Relaxed structures from a DFT study of Be on In's site at the perfect screw dislocation in InP (F-43m)

They can include metastable forms and reference structures, such as a clean host or a free molecule. Learned potentials proposed many of the starting structures, and made any amorphous part.

The defect in the dipole's cell (BeIn287P288, charge +1), relaxed in r2SCAN:
576
Lattice="22.1075 -20.4519 2.0873 21.4886 20.4519 -2.0897 0 0 16.707" pbc="T T T"
In 31.322 10.634 -1.019
P 14.396 9.726 -0.791
P 28.903 9.821 -0.784
In 14.389 7.168 -0.697
P 26.488 6.44 -0.594
P 21.647 9.807 -0.567
In 16.803 10.592 -0.634
In 24.056 10.68 -0.61
P 16.802 13.15 -0.605
In 26.464 14.105 -0.637
P 19.249 6.378 -0.537
In 21.654 7.252 -0.517
P 24.051 13.237 -0.54
In 19.208 14.023 -0.511
In 19.277 3.826 -0.373
P 19.185 16.577 -0.35
In 21.585 17.462 -0.327
In 17.102 0.407 -0.033
In 42.366 0.418 0.03
In 24.208 0.461 -0.003
P 21.494 20.007 -0.025
P 14.772 -0.534 0.056
In 6.023 0.496 0.111
P 26.76 -3.788 0.43
In 14.7 -3.076 0.42
P 5.917 3.036 0.421
In 37.409 3.748 0.445
In 29.183 -2.954 0.535
P 34.989 2.83 0.615
P 12.349 -4.051 0.744
In 8.325 3.849 0.685
In 12.286 -6.569 0.823
P 8.328 6.417 0.79
P 31.623 -7.206 0.874
In 32.553 7.197 0.923
P 10.746 9.783 1.026
P 32.548 9.76 1.028
In 10.745 7.214 1.138
P 9.839 -7.26 1.186
In 34.014 -6.342 1.239
P 33.952 -3.731 1.343
P 30.138 6.386 1.263
In 13.167 10.599 1.251
In 27.693 10.693 1.326
P 13.23 2.889 1.387
In 30.102 3.832 1.405
P 15.614 6.34 1.426
P 27.697 13.255 1.415
P 11.153 -0.616 1.528
In 18.023 7.204 1.535
In 25.272 7.287 1.501
P 18.018 9.762 1.469
P 25.277 9.842 1.467
In 20.425 10.634 1.523
In 15.579 14.007 1.465
P 4.946 -3.788 1.644
In 36.408 -3.021 1.633
In 7.344 -2.879 1.567
P 27.698 3.037 1.649
In 15.626 3.78 1.591
P 22.869 6.409 1.579
P 20.417 13.19 1.575
In 22.824 14.064 1.567
P 20.492 2.966 1.746
In 22.887 3.856 1.739
P 22.792 16.616 1.743
P 36.204 -0.477 1.991
In 13.461 0.381 2.012
P 18.205 -0.468 2.123
P 25.452 -0.397 2.109
In 20.595 0.422 2.077
In 38.662 0.385 2.097
In 2.385 0.455 2.084
In 27.838 0.527 2.119
P 7.24 -0.358 2.176
P 20.804 -17.486 2.406
In 23.208 -16.599 2.416
P 23.12 -3.825 2.406
In 18.283 -3.017 2.396
P 15.884 -3.899 2.534
In 25.522 -2.94 2.476
P 38.638 2.924 2.502
In 4.718 3.877 2.526
P 23.18 -14.044 2.569
In 18.326 -13.261 2.608
In 20.735 -9.822 2.621
P 20.732 -7.262 2.567
In 23.139 -6.383 2.58
P 15.91 -14.143 2.708
In 25.588 -13.174 2.651
P 18.324 -10.702 2.671
P 25.588 -10.611 2.68
P 28.001 -7.172 2.734
In 15.891 -6.454 2.671
P 30.436 -3.738 2.743
In 11.038 -3.023 2.703
In 27.995 -9.736 2.824
P 9.553 3.125 2.845
In 13.482 -9.871 2.887
P 13.487 -7.316 2.925
In 30.418 -6.323 2.923
In 33.717 3.674 2.855
P 33.753 6.258 2.948
In 9.487 0.588 3.094
In 31.33 10.655 3.152
P 35.277 -7.29 3.294
In 8.628 -6.337 3.318
P 11.982 6.349 3.277
P 31.341 2.727 3.364
In 11.988 3.776 3.399
In 28.913 7.262 3.369
P 14.378 9.769 3.383
P 28.912 9.822 3.383
P 8.664 -3.764 3.518
In 32.782 -2.925 3.539
In 14.39 7.203 3.48
In 16.795 10.609 3.54
In 26.46 14.093 3.532
P 19.239 6.358 3.641
P 26.493 6.443 3.58
P 21.643 9.796 3.61
In 24.051 10.67 3.568
P 16.788 13.169 3.566
P 24.049 13.226 3.635
P 37.671 -3.888 3.685
P 16.852 2.919 3.728
In 26.489 3.896 3.742
In 21.644 7.239 3.661
In 19.198 14.034 3.666
In 3.706 -2.952 3.778
In 40.075 -3.017 3.831
P 24.103 3.001 3.841
In 19.258 3.801 3.807
P 19.167 16.59 3.827
In 21.57 17.473 3.854
P 39.987 -0.468 4.106
In 16.899 0.382 4.148
In 24.201 0.456 4.15
Be 31.092 0.718 4.104
P 3.537 -0.418 4.162
P 21.824 -0.443 4.17
P 29.2 -0.266 4.187
In 35.16 0.402 4.236
In 42.384 0.421 4.16
P 21.463 20.019 4.157
P 14.461 -0.49 4.258
In 5.909 0.454 4.251
P 24.425 -17.451 4.484
In 19.566 -16.649 4.513
P 19.499 -3.877 4.491
In 21.897 -2.99 4.472
P 26.772 -3.755 4.609
In 14.634 -3.036 4.595
P 5.943 3.018 4.599
In 37.427 3.785 4.643
P 19.549 -14.092 4.679
P 26.801 -14.019 4.744
In 21.959 -13.209 4.662
P 21.957 -10.649 4.71
P 17.111 -7.315 4.743
P 24.37 -7.207 4.686
In 19.514 -6.432 4.651
In 29.167 -2.827 4.723
In 14.684 -13.323 4.836
In 17.105 -9.873 4.773
In 24.367 -9.771 4.754
In 26.78 -6.324 4.79
P 32.782 -0.475 4.761
In 29.209 -13.168 4.932
P 14.699 -10.762 4.927
P 29.207 -10.61 4.927
P 12.194 -3.784 4.892
P 35.028 2.905 4.864
In 8.326 3.964 4.907
P 31.63 -7.24 5.047
In 12.23 -6.378 4.99
P 8.315 6.498 4.98
In 32.543 7.189 5.077
In 31.628 -9.804 5.161
P 10.749 9.795 5.205
P 32.544 9.755 5.192
In 10.753 7.23 5.313
P 9.833 -7.229 5.364
In 34.071 -6.527 5.385
P 30.139 6.344 5.405
P 34.129 -3.995 5.452
In 30.136 3.771 5.475
In 13.167 10.607 5.461
In 27.684 10.687 5.49
P 13.212 2.827 5.597
P 15.605 6.318 5.594
P 18.013 9.759 5.637
P 25.271 9.833 5.643
P 27.679 13.243 5.591
In 7.366 -2.926 5.717
In 18.013 7.197 5.708
In 25.27 7.278 5.676
In 20.423 10.634 5.696
P 20.419 13.193 5.744
In 15.58 13.994 5.658
In 22.828 14.07 5.739
P 4.953 -3.805 5.814
In 36.496 -3.066 5.8
P 27.709 3.031 5.823
In 15.611 3.752 5.776
P 22.867 6.405 5.755
P 20.493 2.965 5.92
In 22.889 3.852 5.914
P 22.804 16.626 5.909
In 9.462 0.55 6.046
P 36.532 -0.526 6.147
P 18.205 -0.479 6.217
In 20.59 0.418 6.211
In 27.786 0.496 6.177
P 7.122 -0.419 6.303
P 25.406 -0.406 6.264
In 38.876 0.404 6.253
In 2.371 0.455 6.294
In 13.356 0.344 6.443
P 20.799 -17.488 6.572
In 23.202 -16.606 6.583
P 23.114 -3.829 6.591
In 18.268 -3.024 6.552
P 23.18 -14.05 6.741
P 20.731 -7.26 6.749
P 15.873 -3.913 6.664
In 25.513 -2.944 6.653
P 38.682 2.928 6.672
In 4.714 3.876 6.676
In 18.333 -13.246 6.785
In 25.587 -13.176 6.826
In 20.737 -9.817 6.799
In 15.887 -6.468 6.828
In 23.138 -6.385 6.758
P 15.923 -14.114 6.903
P 18.327 -10.689 6.855
P 25.58 -10.618 6.853
P 27.986 -7.203 6.904
P 30.415 -3.799 6.878
In 13.475 -9.877 7.018
In 27.992 -9.765 6.994
P 13.475 -7.319 7.018
P 32.935 -0.619 7.001
P 9.542 2.985 6.974
In 33.731 3.788 7.039
In 30.399 -6.362 7.084
In 11.043 -3.131 7.133
P 33.765 6.35 7.134
In 31.32 10.633 7.322
In 32.843 -3.138 7.45
P 11.967 6.341 7.449
P 35.269 -7.283 7.537
In 8.606 -6.359 7.506
In 28.903 7.258 7.502
P 28.902 9.815 7.54
P 11.153 -0.615 7.617
P 31.333 2.979 7.588
In 11.939 3.774 7.551
P 14.393 9.728 7.554
P 8.614 -3.8 7.731
In 14.388 7.169 7.653
In 16.802 10.592 7.718
In 24.054 10.681 7.741
P 16.8 13.15 7.746
In 26.462 14.106 7.71
P 19.248 6.378 7.816
P 26.492 6.427 7.752
In 21.653 7.251 7.836
P 21.645 9.808 7.786
P 24.049 13.238 7.813
In 19.206 14.024 7.842
P 37.673 -3.904 7.904
In 3.72 -2.937 7.945
P 16.883 2.935 7.909
In 26.506 3.876 7.921
In 40.071 -3.022 8.025
P 24.106 3.002 8.019
In 19.276 3.825 7.98
P 19.185 16.579 8.003
In 21.586 17.463 8.027
In 35.157 0.358 8.13
P 39.993 -0.477 8.346
P 3.62 -0.399 8.339
P 21.78 -0.434 8.345
P 28.905 -0.418 8.326
In 17.104 0.406 8.316
In 24.172 0.458 8.315
P 21.492 20.009 8.325
P 14.773 -0.535 8.407
In 42.378 0.42 8.369
In 6.022 0.496 8.464
In 31.243 0.554 8.534
In 21.877 -2.981 8.644
P 24.417 -17.448 8.659
In 19.592 -16.632 8.693
P 19.477 -3.864 8.664
In 21.967 -13.209 8.836
In 19.506 -6.42 8.827
P 26.748 -3.804 8.782
In 14.7 -3.076 8.771
P 5.916 3.036 8.774
In 37.416 3.756 8.797
P 19.56 -14.081 8.853
P 26.803 -14.018 8.92
P 21.956 -10.653 8.885
In 24.365 -9.784 8.932
P 17.098 -7.29 8.922
P 24.357 -7.226 8.863
In 29.157 -2.927 8.884
In 14.695 -13.257 9.017
In 17.104 -9.849 8.952
In 26.765 -6.36 8.965
P 35.012 2.833 8.982
In 8.325 3.847 9.038
In 29.205 -13.148 9.142
P 14.687 -10.695 9.106
P 29.211 -10.592 9.116
P 12.349 -4.051 9.095
P 8.326 6.415 9.144
P 31.63 -7.218 9.225
In 12.285 -6.569 9.172
In 31.637 -9.789 9.344
In 32.553 7.24 9.267
P 10.747 9.776 9.38
P 32.552 9.797 9.38
P 9.838 -7.26 9.534
In 10.744 7.209 9.492
In 34.032 -6.386 9.583
P 30.118 6.496 9.594
In 13.171 10.583 9.607
P 34.012 -3.792 9.67
P 13.231 2.89 9.741
In 30.123 3.966 9.658
In 27.695 10.696 9.658
P 15.613 6.343 9.779
In 25.278 7.287 9.842
P 18.016 9.764 9.823
P 25.279 9.842 9.815
P 27.699 13.258 9.758
In 15.581 13.997 9.821
In 7.343 -2.879 9.919
P 11.155 -0.615 9.88
In 15.626 3.782 9.944
P 22.873 6.409 9.93
In 18.022 7.205 9.889
In 20.424 10.635 9.877
P 20.414 13.192 9.931
In 22.822 14.065 9.922
P 4.944 -3.787 9.996
In 36.449 -3.035 9.978
P 27.745 3.022 9.999
P 20.493 2.968 10.1
In 22.889 3.855 10.089
P 22.788 16.618 10.1
P 36.289 -0.486 10.291
P 25.352 -0.413 10.449
In 13.464 0.381 10.365
In 20.591 0.425 10.428
In 38.722 0.391 10.423
In 2.384 0.454 10.438
In 27.724 0.467 10.389
P 18.203 -0.465 10.476
P 7.237 -0.357 10.53
In 18.283 -3.014 10.748
P 20.81 -17.485 10.753
In 23.212 -16.599 10.767
P 23.101 -3.836 10.757
In 25.498 -2.952 10.816
P 38.662 2.926 10.844
P 23.181 -14.044 10.92
P 20.725 -7.265 10.919
In 23.131 -6.391 10.93
P 15.885 -3.892 10.887
In 4.718 3.875 10.88
In 18.332 -13.257 10.959
In 25.589 -13.177 11.003
P 18.326 -10.698 11.023
P 25.586 -10.615 11.032
In 20.735 -9.823 10.972
In 15.894 -6.446 11.023
P 15.92 -14.134 11.062
P 28 -7.182 11.085
P 30.457 -3.759 11.075
In 11.04 -3.022 11.054
In 13.488 -9.853 11.239
In 27.994 -9.744 11.176
P 9.552 3.124 11.199
In 33.789 3.79 11.165
P 13.49 -7.3 11.277
In 30.419 -6.338 11.27
P 33.788 6.352 11.297
In 9.486 0.587 11.447
In 31.304 0.598 11.449
In 31.333 10.678 11.505
P 11.981 6.348 11.632
P 35.283 -7.311 11.654
In 8.629 -6.335 11.666
P 31.356 3.132 11.723
In 28.891 7.323 11.71
P 14.377 9.767 11.746
P 28.906 9.871 11.735
In 32.847 -3.056 11.841
In 11.987 3.775 11.754
In 14.39 7.201 11.836
P 8.666 -3.761 11.869
P 26.493 6.448 11.928
In 16.794 10.607 11.897
In 24.056 10.67 11.918
P 16.785 13.168 11.928
In 26.465 14.087 11.885
P 37.682 -3.897 12.046
P 19.243 6.36 11.994
In 21.649 7.24 12.012
P 21.647 9.797 11.962
P 24.051 13.226 11.987
In 19.195 14.035 12.023
In 3.704 -2.954 12.133
P 16.853 2.922 12.082
In 26.504 3.896 12.055
In 40.082 -3.017 12.189
P 24.112 3.01 12.194
In 19.26 3.803 12.161
P 19.162 16.592 12.191
In 21.566 17.473 12.213
P 39.998 -0.467 12.461
P 3.532 -0.419 12.519
P 21.807 -0.441 12.531
P 29.079 -0.332 12.486
In 16.904 0.386 12.505
In 35.321 0.391 12.523
In 42.393 0.421 12.516
In 24.174 0.468 12.507
P 21.456 20.019 12.522
P 14.465 -0.485 12.613
In 5.906 0.453 12.606
P 24.425 -17.452 12.838
P 19.499 -3.871 12.846
In 21.896 -2.988 12.826
In 19.583 -16.644 12.864
P 26.745 -3.781 12.948
In 14.638 -3.03 12.949
P 33.018 -0.634 12.936
P 19.555 -14.088 13.031
In 21.964 -13.209 13.015
P 24.359 -7.217 13.038
In 19.52 -6.424 13.005
In 29.139 -2.873 13.026
P 5.942 3.017 12.954
In 37.457 3.79 12.984
P 26.799 -14.021 13.098
P 21.955 -10.65 13.063
In 17.123 -9.853 13.126
In 24.365 -9.778 13.107
P 17.117 -7.299 13.096
In 26.768 -6.345 13.138
In 14.719 -13.273 13.185
P 12.197 -3.775 13.246
P 35.058 2.891 13.156
In 29.207 -13.172 13.286
P 14.717 -10.723 13.281
P 29.204 -10.615 13.282
In 12.234 -6.367 13.344
In 8.325 3.962 13.261
P 8.313 6.497 13.335
P 31.631 -7.251 13.4
In 32.557 7.232 13.428
In 31.625 -9.813 13.514
P 32.552 9.79 13.549
P 10.747 9.795 13.562
P 9.835 -7.211 13.719
In 10.751 7.229 13.668
In 34.08 -6.575 13.757
P 34.142 -4.052 13.825
In 30.087 3.95 13.813
P 30.121 6.484 13.772
In 13.166 10.602 13.828
In 27.686 10.689 13.86
P 13.212 2.828 13.952
P 15.606 6.318 13.95
In 25.274 7.282 14.025
P 18.016 9.758 13.992
P 25.273 9.836 13.998
In 20.425 10.633 14.048
P 27.681 13.245 13.952
In 15.575 13.994 14.021
In 7.367 -2.927 14.07
In 15.611 3.752 14.131
P 22.871 6.408 14.11
In 18.015 7.197 14.062
P 20.422 13.192 14.098
In 22.831 14.069 14.092
P 4.956 -3.809 14.167
In 36.497 -3.087 14.159
P 27.714 3.057 14.167
P 20.496 2.967 14.275
In 22.891 3.855 14.265
P 22.806 16.624 14.263
In 9.461 0.549 14.4
P 36.568 -0.538 14.514
In 27.743 0.516 14.489
P 18.211 -0.475 14.579
P 25.392 -0.407 14.621
In 20.596 0.422 14.581
In 38.908 0.402 14.622
P 7.121 -0.42 14.657
In 2.366 0.453 14.653
In 13.356 0.345 14.798
P 20.803 -17.487 14.928
In 23.205 -16.605 14.939
P 23.117 -3.826 14.945
In 18.273 -3.02 14.909
P 15.877 -3.905 15.02
In 25.52 -2.95 15.002
P 38.685 2.927 15.027
In 4.713 3.876 15.032
P 23.181 -14.049 15.096
In 18.345 -13.241 15.138
P 20.734 -7.256 15.104
In 23.141 -6.383 15.112
In 25.588 -13.177 15.182
P 18.334 -10.684 15.208
P 25.579 -10.619 15.208
In 20.743 -9.814 15.154
In 15.894 -6.459 15.183
P 30.397 -3.806 15.208
P 33.002 -0.644 15.17
P 15.935 -14.109 15.251
In 27.991 -9.767 15.348
P 27.982 -7.205 15.256
P 9.541 2.985 15.329
In 33.815 3.797 15.318
In 13.486 -9.857 15.373
P 13.48 -7.302 15.374
In 30.396 -6.372 15.433
In 11.044 -3.13 15.489
P 33.773 6.353 15.472
In 32.818 -3.161 15.781
P 11.967 6.341 15.803
P 35.265 -7.289 15.921
In 8.608 -6.356 15.865
In 31.012 0.681 15.914
P 31.346 3.139 15.887
In 11.938 3.774 15.905
In 28.903 7.266 15.915
P 11.152 -0.614 15.972
P 8.615 -3.798 16.086
P 37.657 -3.902 16.277
In 3.723 -2.941 16.299
P 16.883 2.934 16.262
In 26.49 3.894 16.256
In 40.058 -3.021 16.389
P 24.104 3.002 16.374
In 35.193 0.377 16.476
P 39.976 -0.478 16.735
P 3.622 -0.401 16.693
P 21.807 -0.428 16.712
P 28.93 -0.409 16.696
P 24.416 -17.448 17.016
In 19.595 -16.63 17.048
P 19.486 -3.86 17.02
In 21.888 -2.977 17.004
P 19.561 -14.08 17.21
In 21.969 -13.206 17.192
P 21.96 -10.649 17.241
P 24.363 -7.218 17.218
In 19.511 -6.417 17.183
P 26.804 -14.017 17.276
In 17.109 -9.847 17.306
In 24.368 -9.778 17.287
P 17.102 -7.288 17.277
In 26.771 -6.351 17.318
In 14.705 -13.252 17.364
In 29.206 -13.145 17.497
P 14.691 -10.692 17.458
P 29.211 -10.587 17.471
In 31.636 -9.781 17.699
